First-principles data

Within r2SCAN on PBEsol geometries, randomly distributed substitutional Ge on Rh sites in Rh (space group Fm-3m, no. 225) (2.9 for every 100 atomic sites of the perfect crystal) is found to have a Fermi-level DOS per atom of 1.1 states/(eV atom). Randomly distributed substitutional Cu on Mo sites in Mo (space group Im-3m, no. 229) (3.0 for every 100 atomic sites of the perfect crystal) was studied in r2SCAN on PBEsol geometries, where its Fermi-level DOS per atom equals 0.54 states/(eV atom). An N atom (bonded to 2 C and Zr; one of 2 alike) of intact adsorbed Zr(NMe2)4 on hydroxylated monoclinic ZrO2(-111), with 4.5 bridging OH per nm² (coverage 0.75 per nm²) was studied in HSE06 ΔSCF on r2SCAN+rVV10 geometries (remark: not checked against measurements; a bond of the surface opens), where its binding-energy shift of the N 1s photoelectron peak relative to the N site bonded to 2 C and Zr in the gas-phase TDMAZ precursor equals -0.60 eV. A Pt(Al) center in wurtzite AlN (space group P63mc, no. 186) (charge 0, spin 3/2, about C3v symmetry, nucleus: Al with 4 N at 1.87 to 1.89 Å, 3.1 Å from the atom with the most spin, mean of 3 alike) was studied in PBEsol on HSE06 geometries, where its ²⁷Al quadrupolar coupling constant equals 2.65 MHz and its site spin magnetisation (Voronoi-cell integration) equals 0.011 electrons. Within r2SCAN on PBEsol geometries, Ta interstitial at the 1/2⟨111⟩ screw dislocation in Ta (space group Im-3m, no. 229) (b = 1/2⟨111⟩, line direction ⟨111⟩, defect spacing of 8.5 Å along the line) (remark: this method missed its lab check; may not be converged with the cell's size) is found to have a binding energy to the dislocation (positive = attractive) of 0.23 eV. Within TASK, a missing Si atom near the interface of SiO2 with Si(001) (model 3) (4.9 Å into the Si from interface 1, at a site bonded to 4 Si) (remark: one site in one model; a nearby site is lower; a lower state of another sort isn't counted; a broken-symmetry spin state; the same calculation in HSE06 missed its lab check) is found to have a (0/-1) charge transition level above the Si VBM of 0.50 eV. Within r2SCAN+rVV10 on rescaled PBEsol geometries, the (553) surface of TiN (space group Fm-3m) (unreconstructed, vicinal to Ti-ended (111), second lowest-energy edge termination in PBEsol at midway chemical potentials, whose least coordinated atom is Ti with 2 neighbours, with 0.33 fewer N atoms per period than the crystal and its terraces would have) (remark: not checked against measurements; run without spin, though a magnetic state lies lower) is found to have an electron work function of 4.26 eV. In the lab, TiN (Fm-3m) shows a work function of 4.7 eV. The etch step (*AsH)(*F)GaF2 → the surface without it + GaF3(g) (GaF3 leaving; once the site has reacted with 3 HF) on clean (110) facet of GaAs (in-plane cell area of 1.35 nm²) was studied in HSE06-D3(BJ)//r2SCAN+rVV10 (remark: not checked against measurements), where its reaction energy ΔE with the products at infinite separation equals 1.92 eV and its desorption energy E_des of the volatile product equals 1.88 eV. Within ωB97X-D3(BJ), the gas-phase oxidative addition Rh(EtCp)(CO) + SiH2Cl2 → Rh(SiH2Cl)(EtCp)Cl(CO) is found to have a Hirshfeld stockholder charge of the first reactant's rhodium atom of 0.21 e, a Si–Cl bond length (reacting bond, second reactant) of 2.04 angstrom, a Mayer bond order (MBO) of the reactive Si–Cl bond in the second reactant of 1.18 and a Hirshfeld charge on Si in the second reactant of 0.35 e. Within HISS, a vacant O site with 2 N occupying 2 adjacent O sites, near the amorphous HfO2/amorphous InGa3Zn2O8 interface (0.2 angstroms inside the HfO2 (amorphous) from interface 1) (remark: one site in one model; includes a wider rearrangement of the stack; the defect moves or rebonds away from this site; a nearby site is lower; a lower state of another sort isn't counted; the same calculation in HSE06 missed its lab check) is found to have a +5/+3 CTL referenced to the VBM of amorphous InGa3Zn2O8 of 1.68 eV. P substituting for Si at the (101) twin boundary in C54 TiSi2 (substituting for Si 2.1 Å from the boundary plane, one solute atom per 0.80 nm², with a the shortest axis and c the longest) was studied in r²SCAN (remark: not checked against measurements), where its E_seg vs. substitutional solute in bulk TiSi2 (E_seg < 0: segregation favored) equals 0.14 eV. Si dangling bond with two Si and one O back bonds near the Si(001)/Al2O3 interface (0.6 Å into the Si from interface 1, the upper (001) face of Si against Al2O3, total charge 0, reaction: among the atoms of Si-H + HCl, a step that breaks Si-H and O-H and forms Si-Cl, Al-O and H-H) was studied in HSE06 + transition-state theory with a kT/h prefactor (remark: one path at one site in one model; a more direct path may be much lower; not checked against measurements), where its log10 kf (kf in s⁻¹, ZPE-corrected) at 125 °C equals -1.0 and its log10 kf (kf in s⁻¹, ZPE-corrected) at 400 °C equals 4.9. The reaction N2(g) → N2* (addition to dangling bonds; one N atom bonds to each site) at two top atoms that face each other across a trough (bare Si and bare C) on otherwise H-covered 4H-SiC(11-20) (1.07 nm² cell) was studied in RPBE//r2SCAN+rVV10 (remark: not checked against measurements), where its reaction energy relative to the separated reactants equals 0.08 eV. Within rev-vdW-DF2, CF3C(O)CC(CF)O adsorbed on Al/Cu-terminated θ-CuAl2 (101) slab is found to have a shortest O-Al distance (adsorbate O, surface Al) of 1.80 angstrom, a shortest C-Al distance (adsorbate C, surface Al) of 1.95 angstrom, a shortest F-Al distance (adsorbate F, surface Al) of 2.25 angstrom, a shortest C-Cu distance (adsorbate C, surface Cu) of 2.10 angstrom, a maximum O-C bond length within the adsorbate of 1.35 angstrom and a longest C-C bond length in the adsorbate of 1.54 angstrom. Si3H8* dissociation to SiH3SiH2SiH2* + H* on the (111) face of Si-terminated CoSi2 carrying 1.3 ⁱPr-amd per nm² (1.49 nm² cell, iPr-amd: N,N'-diisopropylacetamidinate) was studied in RPBE//rev-vdW-DF2 (remark: the reactant is unbound in this method, so this means little), where its forward barrier Ea,fwd, referenced to the adsorbed reactant equals 1.62 eV. Within r²SCAN, an In atom (with a share of the trapped electrons; neighbours O at 2.21, 2.26, 2.50 and 2.52 Å; nearest metal In at 2.91 Å; 2.82 Å from the defect) at interstitial H (charge -1; as a hydroxyl; nearest metals Ga at 2.3 Å, Ga at 2.3 Å, Ga at 2.7 Å, In at 2.8 Å and In at 2.9 Å) in amorphous In-Ga-Zn oxide (In:Ga:Zn = 2:3:1) (remark: not checked against measurements; a learned potential made the glass; metals trap two of the electrons, and in HSE06 such forms are almost never as stable as charge +1; without the cell's charged background, about 0.2 eV higher per unit of positive charge; with the core hole its sign may differ) is found to have an In 1s binding energy shift without final-state effects, relative to the In average in the defect-free film of 0.39 eV and a ΔEB(In 1s, initial state) with respect to the same site in the defect-free cell of -0.28 eV.